First-principles data

| Formula | Symmetry | Theory | Result |
|---|---|---|---|
| Zr2LaBaAsO5 | P4/nmm, #129 | DFT (r2SCAN) | magnetization M 0.00 μB per atom |
| NaPO3NH3 | R-3, #148 | r2SCAN+rVV10 | formation energy from the elements -1.51 eV/atom |
| Y2Bi2O7 | C2221 | DFT (r2SCAN) | magnetization M 0.00 μB per atom |
| CuCo2Mn2Sb2 | P-4m2, #115 | DFT (r2SCAN) | volume 15.7 Å^3/atom |